According to PBEsol, the band of the Si-O stretch of OH bonded to Si (mixed with the motion of the slab's own bonds; the higher in wavenumber of 2 such; one mode per cell) at the reacting site before the step O-H* + SiPh(OMe)3 → O-SiPh(OMe)2* + MeOH on amorphous SiO2 with 4.1 OH per nm² (1.5 nm² cell) (remark: not checked against measurements; one small patch, and a learned potential made the glass; rough, from few k-points) has an IR intensity per cell summed over both in-plane directions of 29 km/mol. According to rev-vdW-DF2, the band of the antisymmetric N-C stretch of CH3 bonded to N (mixed with the rock of CH3 bonded to N; skeletal bend at Si bonded to two C, N and O; one mode per cell) at the reacting site after the step O-H* + SiMe2(NMe2)2 → O-SiMe2(NMe2)* + HNMe2 on hydroxylated m-HfO2(-111) with 2.3 terminal and 2.3 bridging OH groups per nm² (in-plane cell area of 1.3 nm²) (remark: not checked against measurements; the product may have lower forms) has an IR intensity per cell from the dynamic dipole normal to the surface of 0.3 km/mol. At the r²SCAN+rVV10 level, the band of the rock of SiH2 bonded to C and Ge (mixed with the rock of CH3 bonded to Si; one mode per cell) at the reacting site after the step SiH3CH3(g) → SiH2CH3* + H* (at neighbouring atoms of two dimers in one row (bare Ge and bare Ge)) on clean Si(001)-2×1 (2.4 nm² cell) (remark: not checked against measurements; this method's intensities are noisy on Si and Ge, and weak ones by twofold or more; the product may have lower forms) shows an IR intensity per cell from the dynamic dipole normal to the surface of 0.5 km/mol. According to r²SCAN+rVV10, the band of the N-H stretch of hydrogen-bonded NH bonded to two Si (one mode per cell) at the reacting site after the step N-H* + SiH3(NiPr2) → N-SiH3* + HNiPr2 on β-Si3N4(0001) surface terminated with 6.0 NH2 and 6.0 NH per nm² (in-plane cell area of 1.5 nm²) (remark: not checked against measurements; the product may have lower forms) has an IR intensity per cell from the dynamic dipole normal to the surface of 30 km/mol. At the r²SCAN+rVV10 level, the band of the bend of CH bonded to two C and Ru (mixed with the skeletal bend at CH bonded to two C and Ru; the 5th highest in wavenumber of 7 such; one mode per cell) at the reacting site after the step aniline → NHPh* + H* (aniline dissociates at a bond to H) on pristine Ru(0001) (in-plane cell area of 1.0 nm²) (remark: not checked against measurements; the product may have lower forms) shows an IR intensity per cell from the dynamic dipole normal to the surface of 0.8 km/mol. At the r²SCAN+rVV10 level, the band of the bend of OH bonded to three In (the lower in wavenumber of 2 such; 3 modes per cell) at the reacting site after the step O-H* + HfCl4 → O-HfCl3* + HCl on hydroxylated bixbyite In2O3(111) slab carrying 3.4 bridge-bonded OH per nm² (in-plane cell area of 1.8 nm²) (remark: not checked against measurements; the product may have lower forms) shows an IR intensity per cell from the dynamic dipole normal to the surface of 39 km/mol. According to r²SCAN+rVV10, the band of the bend of SiH bonded to two Ge (the higher in wavenumber of 2 such; one mode per cell) at the reacting site after the step Cl* + H* → HCl(g) (with both atoms from the first of two neighbouring top atoms that aren't dimerised (SiH-Cl and SiH-H); each site atom also has an outer H) on otherwise H-covered Ge(001)-2×1, with its top layer of Si (in-plane cell area of 2.6 nm²) (remark: not checked against measurements; this method's intensities are noisy on Si and Ge, and weak ones by twofold or more; the product may have lower forms) has an IR intensity per cell from the dynamic dipole normal to the surface of 0.3 km/mol. At the PBEsol level, the band of the O-H stretch of hydrogen-bonded OH bonded to two Al (the lower in wavenumber of 2 such; one mode per cell) at the reacting site after the step O-H* + Hf(OMe)4 → O-Hf(OMe)3* + MeOH on (0001)-oriented α-Al2O3 with a hydroxylated surface (15.3 bridging OH sites/nm²) (in-plane cell area of 1.4 nm²) (remark: not checked against measurements; the product may have lower forms) shows an IR intensity per cell from the dynamic dipole normal to the surface of 290 km/mol. At the r²SCAN+rVV10 level, the band of the antisymmetric N-H stretch of weakly hydrogen-bonded NH2 bonded to Al (4 modes per cell) at the reacting site after the step N-H* + MoO2Cl2 → N-MoO2Cl* + HCl on AlN(10-10), with one NH2 on each top Al and one H on each top N (0.9 nm² cell) (remark: not checked against measurements; the product may have lower forms) shows an IR intensity per cell from the dynamic dipole normal to the surface of 6.2 km/mol. According to PBEsol, the band of the torsion of OH2 bonded to Ga (mixed with the bend of OH bonded to Ga; the highest in wavenumber of 3 such; one mode per cell) on GaN(0001) with OH and H2O coadsorbed in a 3:1 ratio and occupying all top-layer Ga sites (in-plane cell area of 1.0 nm²) (remark: not checked against measurements; the slab has an unscreened polarization field) has an IR intensity per cell from the dynamic dipole normal to the surface of 0.0 km/mol. According to r²SCAN+rVV10, the band of the Ga-F stretch of F bonded to Ga (4 modes per cell) on fluorinated β-Ga2O3(010), with 2.9 terminal F and 8.7 bridging F per nm² (in-plane cell area of 1.4 nm²) (remark: not checked against measurements; noisy force constants) has an IR intensity per cell from the dynamic dipole normal to the surface of 130 km/mol. At the PBEsol level, the band of the antisymmetric deformation of SiH3 bonded to Si (4 modes per cell) at the reacting site after the step Si2H6(g) → SiH3* + SiH3* (at the two atoms of one dimer (bare Si and bare Si)) on Si0.5Ge0.5(001)-2×1:H (termination intact outside the reaction site) (in-plane cell area of 2.5 nm²) (remark: not checked against measurements; the product may have lower forms) shows an IR intensity per cell from the dynamic dipole normal to the surface of 3.2 km/mol.